First-principles data

TiSiC₂ (space group P4̄m2) | rVV10 (remark: doubtful: it includes the strain energy of another functional's geometry) | ΔEf: -0.1 eV per atom